With r²SCAN, we obtain for Cu₂₃Yb₆ (space group Fm3̄m, no. 225) an incompressibility of 96 GPa.
Calculations on RbKNaF4 (space group Cmc21) with HSE06 yield a largest magnitude of the magnetisation integrated over one F-centred atomic sphere of 0.48 μ_B.